formula & space group & case & theory & remark & result \\
\hline
cubic GeHfO3 & Pm-3m & under 6 GPa pressure & HSE & - & cell parameter a 4.034 Å; mass density 7.568 g cm⁻³; average nearest-neighbor distance ⟨dNN⟩ 2.184 Å; shortest Ge–neighbor distance in the first coordination shell 2.852 Å; longest Ge bond length in the first coordination shell 2.852 Å; volume change -3.054 % \\
tetragonal NiPt3MnFe & P4mm & under 6 GPa pressure & GGA-PBEsol & not the ground state & cell parameter a 2.665 Å; cell parameter along the c axis 10.88 Å; mass density 16.22 g cm⁻³; average nearest-neighbor distance ⟨dNN⟩ 2.609 Å; shortest Fe–neighbor distance in the first coordination shell 2.610 Å; longest Fe bond length in the first coordination shell 2.665 Å \\
rhombohedral PtMnS2 & R-3m & FM state & GGA-PBEsol & - & cell parameter a 3.084 Å; cell parameter along the c axis 21.70 Å; mass density 8.756 g cm⁻³; average nearest-neighbor distance ⟨dNN⟩ 2.245 Å \\
rhombohedral GaAgMgBa & R3m & +1.2% [0001] uniaxial strain & r²SCAN & - & cell parameter a 4.723 Å; cell parameter along the c axis 17.79 Å; mass density 4.917 g cm⁻³; average nearest-neighbor distance ⟨dNN⟩ 2.908 Å; shortest Ag–neighbor distance in the first coordination shell 2.753 Å; longest Ag bond length in the first coordination shell 2.884 Å \\